{"formula": "Rh2Sb", "sg": "Pnma, #62", "case": "neutral antimony monovacancy, Rh-rich limit, 24-atom supercell", "xc": "DFT (LDA)", "remark": "doubtful: it includes the strain energy of another functional's geometry", "formation enthalpy [eV]": 3.12}